transition-state theory on ωB97M-V//r²SCAN+rVV10 predicts that the reaction O-H* + BuCHCH2 → O-(BuCHCH2·H)* (BuCHCH2 = 1-hexene) on OH-terminated amorphous SiO2 (4.1 OH nm⁻²) (at a gas pressure of 10 Pa, in a 1.45 nm² simulation cell) (remark: r2SCAN+rVV10 missed its lab check on sticking probabilities; a higher saddle may lie on the way; an unconfirmed saddle; an upper limit; from a constrained structure, not a true saddle; one patch of a glass that a learned potential made; the slab has a lower form) has an Arrhenius activation energy of the reaction from the adsorbed state at 250 °C of 1.73 eV, a log10 of the rate constant from the adsorbed state in s⁻¹ at 250 °C of -4.0, a log10(k_−1/s⁻¹) for the reverse step at 250 °C of -5.8 and a log10 of the gross forward rate per site in s⁻¹ at 250 °C, not corrected for the reverse reaction of -9.9.